First-principles data

Q: What does SevenNet-l3i5+D3(BJ) (machine-learned potential) give for a 2D sheet of Ga3SeS2 (#12) (layer count 1)?
A: The E_f is -0.62 eV/atom.

Q: What does PET-MAD-S 1.6 (machine-learned potential) give for neutral interstitial H in dhcp Pd (#194) (36 atoms per supercell, pure elements as reference)?
A: The defect formation enthalpy ΔHf is 0.02 eV.

Q: What does MACE-MPA-0 (machine-learned potential) give for the (010) surface of TaWGe2Si2 (Amm2) (4.6 Å film)?
A: The surface formation energy is 1.36 J m⁻².

Task: estimate the rev-vdW-DF2 result for a neutral S vacancy in Ti2SeS (Imm2) (32-atom cell, from the pure elements) (remark: doubtful: it includes the strain energy of another functional's geometry).
Answer: defect formation enthalpy ΔHf 5.02 eV

Q: What does DFT (PBE) give for a substitutional La impurity in Sr (#225) (6.25% La-doped)?
A: The maximum local spin moment is 0.312 μ_B.

Q: What does MACE-MPA-0 (machine-learned potential) give for TiW(100) surface (#65) (9.4 Å slab)?
A: The surface formation energy is 2.46 J m⁻².

Task: estimate the DFT (PBE) result for w-BN (P63mc) (under +2.4% of biaxial strain in the (0001) plane).
Answer: cell parameter a 2.614 Å and c lattice constant 4.214 Å
In experiments on unstrained BN (wurtzite (B4), P63mc), a = 2.55, c = 4.215 Å (X-ray powder diffraction).

Q: What does DFT (PBEsol) give for a neutral Pd monovacancy in LaPd2As2 (#139) (supercell size: 25 atoms)?
A: The density of states within about 0.4 eV of the Fermi energy is 0.365 states/eV per atom.

Task: estimate the DFT (PBEsol) result for NiAg3(110) surface (#123) (8.0 Å slab) (remark: doubtful).
Answer: density of states within about 0.2 eV of the Fermi energy 0.630 states/eV per atom

Task: estimate the r2SCANh+D4 result for InGa3SeS3 (#156).
Answer: computed bandgap energy 2.16 eV

Task: estimate the DFT (PBEsol) result for Y2ScAlO6(11-20) surface (#148) (10.9 Å slab).
Answer: computed bandgap energy 3.78 eV

Q: What does DFT (PBEsol) give for a substitutional Bi impurity at the Te site in cubic CdTe (substitution level 1/16) (remark: doubtful)?
A: The net spin magnetic moment per cell is 0.164 μ_B and the maximum local spin moment is 0.026 μ_B.

Task: estimate the DFT-LDA result for Pt4TeSSe6 (#6).
Answer: density of states within about 0.4 eV of the Fermi energy 0.279 states/eV per atom and mixing energy relative to Pt2SSe3 and Pt2TeSe3 in the P2/m structure 5.452 meV per atom

Q: What does r2SCAN+SOC give for a 2D sheet of TiSnSSe3 (#6) (layer count 3)?
A: The work function φ is 5.88 eV.

Q: What does r2SCAN meta-GGA give for TiSe (P63/mmc)?
A: The density of states within about 0.4 eV of the Fermi energy is 0.577 states/eV per atom.

Q: What does BLYP give for Sc substituting for Lu in B2 LuIr (Pm-3m) (25% Sc) (remark: doubtful)?
A: The density of states within about 0.4 eV of the Fermi energy is 0.434 states/eV per atom.